Simulation summary

| Compound | Symmetry | System | Theory | Remark | Calculated band gap [eV] |
|---|---|---|---|---|---|
| Mg3Mn3Se4Te2 | P3m1 | +3% biaxial strain in the (0001) plane, other dimensions held | DFT-HSE06 | not the ground state | 1.43 |
| B3N2P | Imm2 | -1% biaxial strain in the (100) plane | GFN1-xTB (tight binding) | - | 3.36 |
| Ge1 N4 Si1 Zn2 | I-42m | - | DFT (LDA) | - | 1.81 |
| 2H-CrS2 | - | - | DFT (LDA) | - | 0.42 |
| H4 S3 Se1 Sr2 | Cm | - | evGW0@PBEsol | - | 5.46 |
| In4PN2Sb | Pm | - | DFT-HSE06 | - | 0.00 |
| Ca1 F6 He2 Ti1 | Fm-3m | using the CaHe2ZrF6 cell parameters | DFT-PBEsol | - | 4.71 |
| C1 Si1 W2 | Imm2 | - | DFT-HSE06 | - | 0.00 |